Calculated properties

We ran PET-OMAD-S (machine-learned potential) on Sc4RuCu2Ga [R-3m] and found that its shear modulus (Hill average) is 40.04 GPa, its Young's modulus (Hill average) is 105.8 GPa, its elastic constant C11 is 159.4 GPa, its elastic constant C12 is 77.51 GPa, its elastic constant C13 is 58.32 GPa and its elastic constant C33 is 183.2 GPa.

We ran SCAN on V2CdZnO7 [C2] (remark: doubtful: it includes the strain energy of another functional's geometry) and found that its formation energy is -2.20 eV/atom.

When SnAuCu [F-43m] is calculated with PET-MAD-S 1.6 (machine-learned potential), the volume is 19.1 Å³/atom.

We ran optB86b-vdW on the (100) surface of KLiZnTe2 [C2/m] (12.0 Å film) and found that its electron affinity is 2.86 eV.

When Re(Ge) in cristobalite-like germanium diselenide [I-42d] (1 in 10) is calculated with LDA, the theoretical widest gap near the Fermi level is 0.348 eV and the theoretical gap between filled and empty levels is 0.044 eV. In the lab, undoped GeSe2 (amorphous) shows an optical gap of 2.2 eV (optical absorption).

We ran r2SCAN on Ni3CoFe [P3m1] (remark: doubtful: it includes the strain energy of another functional's geometry) and found that its formation energy is 0.01 eV/atom.

We ran PET-OMat-S (machine-learned potential) on Cu substituting for Si in hexagonal WSi2 [P6222] (1 in 18) and found that its substitution energy is 0.16 eV.

When V(F)^0 (site 1 of 2) in Sr6N2OF3 [C2/m] (36-atom cell) is calculated with r2SCAN, the density of states within about 0.4 eV of the Fermi level is 0.252 states/eV per atom.

We ran LDA on V3Ti5C2N2 (010) [Cm] (6.8 Å film) (remark: doubtful: it includes the strain energy of another functional's geometry) and found that its surface energy is 2.98 J/m2.

We ran PBEsol on L21 AlNi2Hf and found that its density of states within about 0.2 eV of the Fermi level is 0.709 states/eV per atom and its mean Fermi velocity is 3.821 10⁵ m/s.

We ran PBEsol on ZnBeTe2 (11-20) [P3m1] (6.2 Å film) and found that its surface energy is 0.35 J/m2.

When Pb(In) (next to 6 Cu) in In2CuCo [P6/mmm] (1 in 18) is calculated with r2SCAN, the substitution energy is 0.77 eV.

When TlCs2Cl5 (100) [I4mm] (15.4 Å film) is calculated with HSE06, the ionization potential is 8.00 eV.

When the (100) surface of Sc2Cu2Zn3 [C2/m] (4.2 Å film) is calculated with HSE06, the theoretical band gap is 0.00 eV.

When Al5Ti2 (100) [C2/m] (5.7 Å film) is calculated with EAM (force field), the surface energy is 1.27 J/m2.

We ran LDA on Ni5SbGe2S8 [P-42m] (middle pair) (remark: doubtful: it includes the strain energy of another functional's geometry) and found that its interaction energy of the pair (negative for attraction) is -0.091 eV.